A Ga atom (bonded to 4 O; to 5 O without the defect; 3.88 Å from the defect) at interstitial H (charge +1; as a hydroxyl; nearest metals Zn at 2.3 Å, Ga at 2.4 Å, In at 2.5 Å, In at 2.8 Å and Zn at 3.0 Å) in amorphous InGaZnO4 (cooled at 3 K/ps) was studied in LAK on r²SCAN geometries (remark: such values missed their lab check; a learned potential made the glass; includes a lasting rearrangement of the glass), where its NQCC C_Q for Ga-71 equals 20.5 MHz.